Simulation summary

compound	case	theory	remark	bond dissociation energy at 0 K [eV]
gas-phase dissociation Co(NH2)(cod) → Co(NH2) + cod	cod: 1,5-cyclooctadiene	B2GP-PLYP-D3(BJ)//ωB97X-D3(BJ)	not checked against measurements; spin-contaminated	1.93
gas-phase dissociation Cu(acac)(thf) → Cu(acac) + THF	acac: acetylacetonato, thf: tetrahydrofuran	PBE0-D3(BJ)//ωB97X-D3(BJ)	not checked against measurements	0.86
W(CO)4(pyridine) → W(CO)4 + pyridine, isolated molecules	py: pyridine	ωB97M-V//ωB97X-D3(BJ)	not checked against measurements	1.72
gas-phase dissociation CrCp(OH) → Cr(OH) + Cp	-	r2SCAN-D4//ωB97X-D3(BJ)	not checked against measurements	3.11
dissociation of gaseous Zn(SiCl3)Cl into ZnCl and SiCl3	-	CCSD(T)//ωB97X-D3(BJ)	not checked against measurements	3.17
gas-phase dissociation TiEt4 → TiEt3 + C2H5	-	ωB97M-V//ωB97X-D3(BJ)	not checked against measurements	2.49
gas-phase dissociation GeCl2(OEt) → GeCl(OEt) + Cl	-	CCSD(T)//ωB97X-D3(BJ)	not checked against measurements	1.78
gas-phase dissociation Nb(O)H(OiPr)2 → NbH(OiPr)2 + O	-	ωB97M-V//ωB97X-D3(BJ)	not checked against measurements	7.51
the gas-phase dissociation SiCl3(OtBu) → SiCl2(OtBu) + Cl	-	CCSD(T)//ωB97X-D3(BJ)	not checked against measurements	4.82